Calculated properties

Calculations on substitutional carbon on the nitrogen site in MgHfN₂ (space group I4₁/amd) (defect formation energy minimized over growth conditions) with r2SCAN with HSE06 band edges yield a midgap formation energy of 1.76 eV.